Computed values

Task: estimate the PBEsol+SOC result for the (10-10) facet of rhombohedral Ni3Pd (R-3m) (3.7 Å thin film).
Answer: specific surface energy 2.26 J/m^2

Q: What does mTASK give for a neutral W-on-Se antisite (site 3 of 7) in triclinic Re2W2SSe7 (P1) (24 atoms/cell) (remark: doubtful: the cells may differ in a second way, such as a distortion that only some of them made, so their differences needn't come from the stated change)?
A: The mean density of states in a window of roughly ±0.4 eV centred on E_F is 0.313 states/eV per atom.

Task: estimate the PET-OMAD-S+D3(BJ) (machine-learned potential) result for monoclinic GaAl2S3 (C2/m).
Answer: volume 20.3 Å^3/atom

Q: What does rVV10 give for W2S3Te (P2/m)?
A: The calculated maximum gap around the Fermi energy is 0.610 eV and the calculated HOMO-LUMO energy gap ΔE_HL is 0.610 eV.